First-principles data

Ba2Sc2O5 (Pbam), at 4 GPa / r2SCAN / photon energy at which the absorption coefficient reaches 10 μm⁻¹ 4.825 eV / reflectance (589 nm) 12.84 % / refractive index at a wavelength of 589 nm 2.117 / k (589 nm) 0.000 / refractive index at a wavelength of 193 nm 2.502 / k (193 nm) 1.164